First-principles data

Crystal	Space group	System	Method	Cell volume per atom [Å3/atom]
CdSn3S2Se2	R-3m, rhombohedral	under biaxial strain of +0.5% in the (0001) plane	PET-OMAD-S (machine-learned potential)	24.0